Task: estimate the DFT-r2SCAN result for Y2In [Pnma].
Answer: E_f -0.49 eV per atom

Q: What does DFT-HSE06 give for Na3AlP2 [Ibam]?
A: The calculated direct gap E_g^dir is 2.41 eV.

Q: What does an optimally tuned hybrid (PBE-based, with a spin-orbit correction) give for B-ditantalum pentoxide [C2/c]?
A: The calculated direct–fundamental bandgap difference (optimally tuned hybrid functional) is 0.20 eV.

Q: What does DFT-PBEsol give for Sc2RuIn [P4/mmm]?
A: The bulk modulus B_0 is 103 GPa.

Q: What does DD-RSH-CAM with spin-orbit coupling give for ZrGeO4 [I41/a]?
A: The calculated bandgap difference (lowest direct − fundamental, DD-RSH-CAM) is 0.18 eV.

Q: What does DFT-r2SCAN give for cubic Tm₄MgRu₃ [Im3̄m]?
A: The volume per atom is 19.7 Å3/atom.

Q: What does DFT-r2SCAN give for the (151) surface of Pt3CuAl [Cmcm]?
A: The surface energy γ is 1.66 J/m2.

Q: What does DD-r2SCANH with spin-orbit coupling give for monoclinic RbYBr₄ [C2/c]?
A: The E_g^dir − E_g (DD-r2SCANH) is 0.11 eV.

Task: estimate the DFT-r2SCAN result for the (100) surface plane of orthorhombic Gd₃GaO [Pnma] (remark: on (100), nearest to Gd).
Answer: activation barrier E_a for dissociative adsorption of H₂(g) calculated with the r2SCAN functional 0.015 eV

Q: What does DFT-r2SCAN give for triclinic La₇Nb₂₄VO₇₂ [P1] (remark: the magnetic order is undecided)?
A: The maximum magnetic moment on an individual atom is 1.48 Bohr magnetons and the J_s is 0.02 T.

Q: What does DFT-HSE06 give for triclinic CaBiTaO₅ [P1]?
A: The volume per atom is 13.8 Å3/atom.

Q: What does DFT-r2SCAN give for Ta6CN2 [P-31m]?
A: The volume per atom is 13.4 Å3/atom.

Q: What does DD-RSH-CAM with spin-orbit coupling give for tetragonal Mg₂₃Zn₈SnS₃₂ [P4̄2m]?
A: The calculated VBM–CBM gap is 2.88 eV.

Q: What does DFT-r2SCAN give for monoclinic BaNdInO₄ [P2₁/c]?
A: The modulus of rigidity is 48 GPa and the Young's modulus (Y) is 127 GPa.

Task: estimate the r2SCAN+rVV10 result for full-Heusler ScNi₂Sn.
Answer: bulk modulus B_0 147 GPa

Q: What does DFT-r2SCAN give for hexagonal V₂Cu₃Sb₄ [P6₃/mmc]?
A: The mean E_vac for a set of vacancies is 1.13 eV.

Task: estimate the DFT-r2SCAN result for the (103) surface plane of tetragonal Ti₂V₂Ru [I4/mmm].
Answer: electron work function 3.94 eV

Task: estimate the DFT-r2SCAN result for the (110) surface of Sc2MoO6 [P42/mnm].
Answer: surface energy γ 0.79 J/m2

Task: estimate the r2SCAN+U result for triclinic BaDyFe₄O₇ [P1].
Answer: modulus of rigidity 34 GPa and Young's modulus (Y) 93 GPa

Task: estimate the DFT-r2SCAN result for an interstitial S atom (Sᵢ) in andalusite-type Al₂GeO₅ (remark: with the framework broken).
Answer: binding energy E_b of one inserted S atom -3.01 eV

Q: What does DFT-r2SCAN give for orthorhombic Fe₃NiP₂ [Amm2]?
A: The volumetric mass density is 7.25 g cm⁻³, the E_compound − E_competing phases is 23 meV/atom, the cohesive energy is 4.59 eV per atom and the electronic density of states at the Fermi level N(E_F) is 0.54 per eV per atom.

Q: What does HSE06 without dispersion (on r2SCAN+rVV10's structures) give for tetradymite (Bi₂Te₂S) (scheme: MBD-FI, parts: layers)?
A: The HSE06 interlayer binding energy without van der Waals correction is 0.7 meV Å⁻².

Q: What does DFT-r2SCAN give for trigonal Ti₃VC₂Sb₂ [P3m1]?
A: The modulus of rigidity is 78 GPa and the Young's modulus (Y) is 200 GPa.

Q: What does DFT-r2SCAN give for the (101̄0) surface plane of rhombohedral Ta₂Nb₃Mo₂ [R3̄m]?
A: The surface energy γ is 2.91 J/m2.